compound & space group & system & theory & remark & result \\
\hline
wurtzite ZnO & P6$_3$mc & hydrogen at an interstitial site complexed with a lithium dopant on a zinc site, charge 0, atom: Zn with 4 O at 1.96 to 2.00 Å and 1 Li at 2.61 Å, 2.6 Å from the defect & r2SCAN & - & Bader charge of Zn (ground state) 1.26 e; change in the Bader charge of Zn (from the perfect crystal) -0.01 e \\
bare amorphous InGaZnO4 & - & surface Zn atom (bonded to 3 O, and to S of the adsorbate; 1.5 Å below the adsorbate-free surface's top heavy atom; one of 2 alike) beside reacted EtSH (split into C2H5S (on Zn) and H (on O)), coverage 0.86 per nm² & r2SCAN on r2SCAN+rVV10 geometries & one small patch, and a learned potential made the glass; other products may be lower & Bader charge of Zn (ground state) 1.20 e; Bader charge of Zn (with the core hole, counting its charge) 1.75 e; range of the initial-state Zn 2p3/2 shifts over the like atoms (highest less lowest) 0.07 eV \\